First-principles data

1. SiO2 on Si0.75Ge0.25(001) with the in-plane lattice parameter of the Si0.75Ge0.25 fixed to that of Si, Si dangling bond (backed by two Si and one Ge, a centre of the Pb family) near the interface, 0.9 Å into the Si0.75Ge0.25 from interface 1, total charge 0, reaction: Si-H + H′2 → Si-H′ + HH′: HSE06 + transition-state theory with a kT/h prefactor (remark: one path at one site in one model; this method missed its lab check) log10(k_forward [s⁻¹]), ZPE included, at 125 °C -18.5, log10(k_forward [s⁻¹]), ZPE included, at 400 °C -5.5, decadic logarithm of the ZPVE-corrected rate constant of the reverse reaction in s⁻¹ at 125 °C -17.1, decadic logarithm of the ZPVE-corrected rate constant of the reverse reaction in s⁻¹ at 400 °C -4.6